## atomic O adsorbed on Rh(111) precovered with 5.7 CO per nm², 1.57 nm² cell
rev-vdW-DF2 results
shortest bond from adsorbate O to surface Rh: 1.98 Å